First-principles data

We ran r2SCAN+U with the gap of HSE06, with independent particles on rhodium orthovanadate (I4_1md, No. 109) and found that its k (film, λ = 365 nm) is 1.65 and its film n at 365 nm is 2.36.
We ran TASK on LiGaAl2O5 (Ima2, No. 46) and found that its calculated min. direct gap minus E_g (TASK mGGA) is 0.00 eV.